Calculations on Y6ScGaN8 [P2/m] (+3% biaxial strain in the (001) plane, other dimensions held) with PBEsol (remark: doubtful: the gap is so narrow that the bands may be inverted) yield a mean electron mass of 0.20 electron masses.

With r2SCAN, we obtain for ZrTiV3Ni [R3m] a density of 6.476 g/cm³, a mean distance to the nearest neighbour of 2.626 Å, a lattice constant a of 4.953 Å, a lattice constant c of 12.69 Å and a mean distance from the Ni site to its 6 nearest neighbours of 2.553 Å.

With r2SCAN, we obtain for Ta6MoW4Ni [Imm2] (remark: doubtful: the differences between the cells may be largely numerical noise or rounding) a lattice constant a of 4.531 Å.

Calculations on Ca2CoTeO6 [P21/c] (spins ferromagnetic) with r2SCAN (remark: doubtful) yield a mean electron mass of 4.33 electron masses.

Calculations on CuSn3O4 [P4mm] (-1% biaxial strain in the (001) plane) with r2SCAN+rVV10 yield a strain normal to the (001) plane of 0.820 %.

With WC, we obtain for TaZn [P4/nmm] a density of states within about 0.2 eV of the Fermi level of 0.879 states/eV per atom and a mean Fermi velocity of 4.117 10⁵ m/s.

Calculations on Fe3Pd5 [P4/mmm] (-2.4% uniaxial strain along [100]) with MEAM (force field) yield an energy relative to the unstrained cell of 5.231 meV/atom and a uniaxial stress, positive in tension of -5.298 GPa.

With HISS, we obtain for C2H4S2 [Pna21] (at 3 GPa) a computed band gap of 3.22 eV.